Simulation summary

Calculations on the rhombohedral Tl6TeO6(0001) surface [R-3] (3.7 Å film) with DFT (r2SCAN) yield an EA of 1.78 eV.